Computed values

## HfAg2Ba2S5 (space group C2/m, No. 12)
DFT-PBEsol results
volume: 22.9 Å³/atom

## ScTlCs2Cl6 (space group P4/mmm, No. 123)
rev-vdW-DF2 results
volume: 33.2 Å³/atom

## GaInCu2S4 (space group I-42m, No. 121), external pressure of 1.5 GPa
DFT (r2SCAN) results
volume: 19.5 Å³/atom

## ZnV3 (space group Pm-3m, No. 221)
DFT-PBEsol results
volume: 13.0 Å³/atom